Calculations on a F–vacancy defect pair (F(O)–Vac(Mg)) in MgO (charge +1, spin 1, about Cs symmetry, nucleus: F with 5 Mg at 2.08 to 2.20 Å, part of the defect, 4.32 Å from the atom with the most spin) with HSE06 (remark: HSE06, which gave the structure, may spread the hole too far; in a test radical the isotropic part was over 25% off the all-electron value) yield a smallest-magnitude principal value of the ¹⁹F hyperfine tensor of -0.49 MHz, an intermediate-magnitude principal value of the ¹⁹F hyperfine tensor of -5.38 MHz, a principal fluorine-19 hyperfine coupling of greatest magnitude of -6.04 MHz and a core contribution to the ¹⁹F Fermi-contact hyperfine coupling of -0.45 MHz.